Computed values

| Compound | Symmetry | Case | Functional | Remark | Unstable stacking fault energy (relaxed only along the normal) [mJ/m²] | Fault energy after the whole slip (relaxed only along the normal) [mJ/m²] |
|---|---|---|---|---|---|---|
| zinc sulphide | F-43m | shear displacement of 1/6[11-2] across the (111) slip plane, glide set, 2% biaxial tensile strain in the slip plane | HSE06 on r²SCAN geometries | not checked against measurements | 688 | 6.6 |